Within LDA, an ultrathin sheet of InSbSeSTe (remark: doubtful: it includes the strain energy of another functional's geometry) is found to have an alloy formation energy referenced to the corresponding InSbSe2Te and InSbS2Te sheets of 3.783 meV per atom.